| formula | space group | method | result |
|---|---|---|---|
| CsZnCdBO₃Cl₂ | R3, No. 146 | DFT-HSE06 | lattice constant a 5.150 Å; lattice constant c 29.74 Å; density 3.211 g/cm³; mean distance to the nearest neighbour 1.984 Å; shortest distance from Cl to its first shell of neighbours 2.276 Å; longest distance from Cl to its first shell of neighbours 2.466 Å |
| La₂RhIn₄Ge₂ | I4/mmm, No. 139 | DFT-HSE06 | density of states within about 0.2 eV of the Fermi level 0.328 states/eV per atom |
| HfSc₃Zn₈ | P3m1, No. 156 | MACE-MPA-0 (machine-learned potential) | shear modulus (Hill average) 46.11 GPa; Young's modulus (Hill average) 117.1 GPa; elastic constant C11 146.4 GPa; elastic constant C12 50.21 GPa; elastic constant C13 55.32 GPa; elastic constant C33 148.2 GPa |
| RhZn₇ | Fm3̄m, No. 225 | DFT-r2SCAN | calculated band gap 0.00 eV |